Calculated properties

crystal & symmetry & system & theory & remark & result \\
\hline
the reaction Al(N(CH3)2)3* → Al(N(CH3)2)2* + N(CH3)2* on Al-terminated RuAl(100) precovered with 11.2 F per nm² & - & 1.61 nm² cell & RPBE//rev-vdW-DF2 & the layer rearranges into a higher form than its reference, and a lower one may exist; the barrier may be too high, as the path starts above the reactants' lowest state; the search may have missed a lower arrangement of the layer & energy barrier for the surface reaction from the adsorbed initial state 0.37 eV \\
rhombohedral ZnInGaO$_4$ (indium gallium zinc oxide) & R3m & potassium substitutional on indium ($\mathrm{K_{In}}$) & HSE06 & the host's gap may be too narrow & (0/−1) defect level above the top of the valence band 0.76 eV; (0/−1) defect level below the bottom of the conduction band 2.29 eV \\
β-Si3N4(0001) with 6.0 NH2 and 6.0 NH per nm² & - & reaction N-H* + Ni(iPr-amd)2 → N-Ni(iPr-amd)* + HiPr-amd (first ligand exchange; iPr-amd = N,N'-diisopropylacetamidinato), 1.50 nm² cell & transition-state theory on HSE06-D3(BJ)//r2SCAN+rVV10 & r2SCAN+rVV10 missed its lab check on barriers; a higher saddle may lie on the way; a spin crossing wasn't calculated; the products lie above the transition state & log10 of the rate constant in s⁻¹ from the adsorbed state at 100 °C 7.6; log10 of the rate constant in s⁻¹ from the adsorbed state at 200 °C 8.7; log10 of the rate constant in s⁻¹ from the adsorbed state at 300 °C 9.5; log10 of the rate constant in s⁻¹ from the adsorbed state at 400 °C 10.1 \\
otherwise hydrogen-covered silicon (110) surface & - & reaction F* + H* → HF(g) (recombinative desorption) at two top atoms that face each other across a trough (Si-F and Si-H), surface supercell of 1.25 nm² & HSE06-D3(BJ)//r2SCAN+rVV10 with a CCSD(T) cluster correction & not checked against measurements & energy change of reaction up to the adsorbed products 3.42 eV \\
thermal ALD of iridium on (211)-oriented iridium by sequential exposure to Ir(C$_2$H$_4$)$_2$(acetylacetonate) and H$_2$ & - & doses: 10 Pa for 2 s then 100 Pa for 10 s, with 5 s purges, acac: acetylacetonate & a mean-field microkinetic model on rev-vdW-DF2 (worse than guessing on published processes) & this model missed its lab check; every site acts as a step edge in the model; the model has no sink for the precursor's carbon, so any that stays limits growth; the precursor may go on decomposing, so the real window may end far lower; the film may be impure & lower bound of the atomic layer deposition temperature window, scanned over 50–400 °C 200 °C \\
HfO2 & Pca21 & Y on Hf's site, charge 0, spin 1/2, about C1 symmetry, nucleus: Hf with 7 O at 2.05 to 2.20 Å, 3.18 Å from the atom with the most spin & PBEsol on HSE06 geometries & a lower, rearranged state exists; the defect's images may have set the spin's place; the electron may be partly the host's own & net spin within the atom's Voronoi cell -0.004 electrons \\
alpha-quartz silica & P3$_2$21 & complex formed by a hafnium substitutional on silicon and a hafnium substitutional on silicon ($\mathrm{Hf_{Si}}$–$\mathrm{Hf_{Si}}$), charge +1, spin 1/2, about C1 symmetry, nucleus: Si with 4 O at 1.59 to 1.63 Å, 3.53 Å from the atom with the most spin & r2SCAN on HSE06 geometries & - & net spin within the atom's Voronoi cell 0.000 electrons \\
monoclinic zirconia & - & complex formed by a niobium substitutional on zirconium and the oxygen vacancy ($\mathrm{Nb_{Zr}}$–$\mathrm{V_{O}}$), most stable configuration of each charge state & HSE06 & not checked against measurements & defect relaxation volume for q = 0 -3.2 Å3 \\